First-principles data

compound	space group	system	method	surface energy [J/m²]
cubic Ir<sub>7</sub>Mn	#225	(331)-oriented surface	r2SCAN	2.80
cubic AlTiAu<sub>2</sub>	#225	(111)-oriented surface	r²SCAN+rVV10	1.46
C14 Laves phase Mg<sub>2</sub>Ba	-	(10-10)-oriented surface	r2SCAN	0.48
Er2FeCo2	Cmce	(010) face	r2SCAN	1.39